Computed values

Within PBE+D3(BJ), TaS2 [R-3m] (-1.5% biaxial strain in the (0001) plane) is found to have a N(E) within ~0.2 eV of EF of 0.444 states/eV per atom, a strain energy Es of 5.887 meV atom⁻¹ and a half-trace of the in-plane stress tensor (compression negative) of -3.308 GPa.